Cu2CdSiSe2S2 (C2) was studied in r2SCAN meta-GGA, where its calculated band gap equals 1.1 eV.

GaSi$_{3}$C$_{3}$N (Pm, no. 6) (temp. 600 K) was studied in r2SCAN meta-GGA, where its cubic forces at classical thermal displacements percent of harmonic equals 15, its four phonon percent of heat carrying phonons scattering equals 4 and its tunnelling percent of conductivity equals 0.00.

Within r2SCAN with spin–orbit coupling, holes in Zn2Ti3O8 (C2/m) is found to have a Seebeck coefficient at 600 K (doping 1e+18 per cm³) of 779 μV/K, a Seebeck coefficient at 600 K (doping 1e+19 per cm³) of 580 μV/K, a Seebeck coefficient at 600 K (doping 1e+20 per cm³) of 383 μV/K and a Seebeck coefficient at 600 K (doping 1e+21 per cm³) of 190 μV/K.

Ba$_{2}$P$_{2}$TeO$_{9}$ (P-1, no. 2) was studied in r2SCAN meta-GGA, where its highest polar longitudinal frequency equals 1173 cm-1.

CaMg$_{2}$As$_{2}$ (P-3m1, no. 164) was studied in r2SCAN meta-GGA, where its mean phonon frequency (Ca) equals 158 cm-1, its mean phonon frequency (Mg) equals 243 cm-1 and its mean phonon frequency (As) equals 150 cm-1.

Within r2SCAN meta-GGA, Cs$_{2}$B$_{6}$H$_{6}$ (Fm-3m, no. 225) is found to have a rms displacement along one axis at 298 K (Cs) of 0.177 Å, a rms displacement along one axis at 298 K (B) of 0.172 Å and a rms displacement along one axis at 298 K (H) of 0.239 Å.

SrLa2Se4 (I-42d) was studied in r2SCAN+rVV10 and r2SCAN, where its elastic constant (C11) equals 121 GPa, its elastic constant (C12) equals 30.8 GPa, its elastic constant (C13) equals 33.0 GPa, its elastic constant (C33) equals 120 GPa, its elastic constant (C44) equals 30.2 GPa and its elastic constant (C66) equals 26.5 GPa.

Within HSE06 hybrid DFT, the Y 3d5/2 core level of Y3GaO6 (Cmc21) is found to have a binding energy from the valence band top of 153.16 eV.

Within r2SCAN with spin–orbit coupling, SrYCuTeS2 (Cmcm) (remark: The undoped crystal's own electrons and holes change the coefficient by 10 μV/K or more up to 10¹⁸ per cm³ at 900 K, and the second set's often at heavier doping and lower temperature too. Those values hang on the gap, and on giving electrons and holes the same relaxation time. r2SCAN usually makes a gap too narrow. HSE06 gives these bands a gap of 1.42 eV) is found to have a undoped carriers of each sign (600 K) of 8.1e+15 per cm³ and a undoped carriers of each sign (900 K) of 3.2e+17 per cm³.

Within HSE06 with spin–orbit coupling, hole transport in ordered Ge$_{0.4375}$Si$_{0.5625}$ (Pm, no. 6) is found to have a Seebeck coefficient at 600 K (doping 1e+18 per cm³) of 544 μV/K, a Seebeck coefficient at 600 K (doping 1e+19 per cm³) of 349 μV/K, a Seebeck coefficient at 600 K (doping 1e+20 per cm³) of 174 μV/K and a Seebeck coefficient at 600 K (doping 1e+21 per cm³) of 56 μV/K.

Electrons as charge carriers in zinc phosphorus trisulfide (Zn$_{2}$P$_{2}$S$_{6}$) (C2/m, no. 12) was studied in r2SCAN with spin–orbit coupling, where its highest power factor over relaxation time (300 K) equals 22 ×10¹⁰ W/(m K² s), its highest power factor over relaxation time (600 K) equals 54 ×10¹⁰ W/(m K² s) and its highest power factor over relaxation time (900 K) equals 80 ×10¹⁰ W/(m K² s).

Within HSE06 with spin–orbit coupling, holes in CaGa2SnO6 (R-3) is found to have a highest power factor over relaxation time (300 K) of 57 ×10¹⁰ W/(m K² s), a highest power factor over relaxation time (600 K) of 60 ×10¹⁰ W/(m K² s) and a highest power factor over relaxation time (900 K) of 56 ×10¹⁰ W/(m K² s).

Within r2SCAN with spin–orbit coupling, hole transport in chalcopyrite AGSe (remark: The undoped crystal's own electrons and holes change the coefficient by 10 μV/K or more up to 10¹⁸ per cm³ at 900 K, and the second set's often at heavier doping and lower temperature too. Those values hang on the gap, and on giving electrons and holes the same relaxation time. r2SCAN usually makes a gap too narrow. HSE06 gives these bands a gap of 1.41 eV) is found to have a highest power factor over relaxation time (with a coefficient of at least 100 microvolt per K, 300 K) of 7.9 ×10¹⁰ W/(m K² s).

Within r2SCAN+U, KV(SO$_{4}$)$_{2}$ (R-3, no. 148) (remark: without LO-TO splitting) is found to have a top optical phonon of 1284 cm⁻¹.

ordered AgIn$_{0.5}$Ga$_{0.5}$Te$_{2}$ (I-4, no. 82) was studied in HSE06 with spin–orbit coupling, where its undoped Seebeck coefficient (600 K) equals -512 μV/K and its undoped Seebeck coefficient (900 K) equals -329 μV/K.

Within r2SCAN+U, Mg$_{7}$NiO$_{8}$ (P4/mmm, no. 123) (temp. 300 K) is found to have a frequency below which heat is carried in 100 nm grains (50%) of 191 cm-1 and a frequency below which heat is carried in 100 nm grains (90%) of 418 cm-1.